DFT results

low-density a-InGaZnO4 (ρ = 5.53 g/cm³), O atom (neighbours Zn at 1.91 Å (which has 4 O), In at 2.04 Å (4 O), In at 2.09 Å (4 O); 1.81 Å from the defect) at an O vacancy (charge +1; the missing O was bonded to 3 In and 1 Zn; nearest metals In at 1.9 Å, Zn at 2.2 Å, In at 2.5 Å, In at 2.8 Å and In at 2.9 Å); HSE06 on r2SCAN geometries (remark: not checked against measurements; a learned potential made the glass; this form is never the stable one in HSE06); ¹⁷O isotropic hfcc -87.0 MHz; ¹⁷O hyperfine principal value (smallest in magnitude) -77.0 MHz; ¹⁷O hyperfine principal value (intermediate in magnitude) -77.0 MHz; largest-magnitude principal value of the ¹⁷O hyperfine tensor -106 MHz